Computed values

monoclinic hafnium(IV) oxide / r2SCAN+rVV10 (remark: doubtful: it includes the strain energy of another functional's geometry) / ΔE relative to Pca21: -16.58 meV per atom